First-principles data

[rVV10] Sn₂TiSe₄Te₂ (space group C2/m, no. 12), at 1.5 gigapascals (remark: without LO-TO splitting): top zone-centre optical mode = 236 cm⁻¹
[MACE-MPA-0 (machine-learned potential)] NbInO₂ (space group R-3m, no. 166) (remark: without LO-TO splitting): top zone-centre optical mode = 453 cm⁻¹
[DFT-LDA] 2H-WTe₂, -1.6% uniaxial strain parallel to [0001] (remark: without LO-TO splitting): top zone-centre optical mode = 249 cm⁻¹
[r²SCAN] Pb3Zn2STe4 (space group Cm) (remark: without LO-TO splitting): top zone-centre optical mode = 289 cm⁻¹
[MACE-MPA-0 (machine-learned potential)] Sc₂MnRu₂Sn (space group P-3m1, no. 164) (remark: without LO-TO splitting): top zone-centre optical mode = 228 cm⁻¹
[r²SCAN] Al5P4As (space group I-4m2), -3.6% uniaxial strain along [100] (remark: without LO-TO splitting): top zone-centre optical mode = 495 cm⁻¹
[GGA-PBEsol] SnGe5 (space group P3m1) (remark: without LO-TO splitting): top zone-centre optical mode = 272 cm⁻¹
[SevenNet-0 (machine-learned potential)] Cd₃ZnSe₄ (space group I-42m, no. 121) (remark: without LO-TO splitting): top zone-centre optical mode = 186 cm⁻¹
[r²SCAN+D3(BJ)-ATM] Li₂ScGaTe₄ (space group I-4, no. 82) (remark: without LO-TO splitting): top zone-centre optical mode = 313 cm⁻¹
[MACE-MPA-0 (machine-learned potential)] Mg3ZrAg4 (space group P4/mmm) (remark: without LO-TO splitting): top zone-centre optical mode = 218 cm⁻¹
[HSE] MgHfN₂ (space group P3m1, no. 156) (remark: without LO-TO splitting): top zone-centre optical mode = 697 cm⁻¹
[GGA-PBEsol] Ge₅SSe₃Te (space group R3m, no. 160), at 1.5 gigapascals (remark: without LO-TO splitting): top zone-centre optical mode = 239 cm⁻¹